compound; case; theory; shortest C-Mo distance [Å]; Bader charge of the C solute [e]; Voronoi volume of the C solute [Å³]
C_i in the asymmetric Σ23 (40.5°) (5 -14 3)/(-5 -13 6) GB, bcc Mo; site at rank 52 of 82 in descending stability according to a machine-learned interatomic potential, solute atoms per area 0.66 nm⁻²; r2SCAN; 1.99; -1.58; 9.3